Calculated properties

At the DFT-r2SCAN level, ZnFe5 (P4/mmm, #123) shows a V/N of 12 Å³ per atom.
At the r²SCAN+rVV10 level, Sn2Ge3Si14 (C222_1, #20) shows a V/N of 22 Å³ per atom.